First-principles data

gallium nitride, Au at an interstitial site, charge +2, spin 1/2, about Cs symmetry, nucleus: N with 4 Ga at 1.92 to 1.95 Å, 2.91 Å from the atom with the most spin, mean of 2 alike | r2SCAN on HSE06 geometries | local spin population from Voronoi analysis: 0.035 electrons
In-Ga-O in the amorphous phase (In:Ga at. ratio 1:5), H atom (neighbours In at 1.72 Å (which has 5 O); nearest O at 2.34 and 2.51 Å) at interstitial H (charge -1; as H on metal; nearest metals In at 1.7 Å, Ga at 2.3 Å, Ga at 2.7 Å, Ga at 2.9 Å and Ga at 3.0 Å) | HSE06 on r2SCAN geometries (remark: such values missed their lab check, which had only other elements; a learned potential made the glass; usually not the lowest form at this charge; includes a lasting rearrangement of the glass) | ²H QCC (C_Q): 0.070 MHz | EFG asymmetry parameter η: 0.09
alpha-aluminum oxide, Ge-Ge pair (Ge_Al–Ge_Al), charge 0, atom: Ge with 6 O at 2.04 to 2.39 Å, part of the defect | HSE06 ΔSCF on r2SCAN geometries (remark: such values missed their lab check) | Ge 2p core-level binding energy shift relative to substitutional Ge on the Al site in charge state +1: -2.40 eV
bare p(2×2) reconstruction of Ge(100), dimers buckled, reaction ZnEt* → Zn* + Et* (further dissociation; following ZnEt2 → ZnEt* + Et*; the grafted Zn is bonded to one Ge of the surface), 1.28 nm² cell | RPBE//r2SCAN+rVV10 (remark: not checked against measurements) | ΔE_rxn: -0.14 eV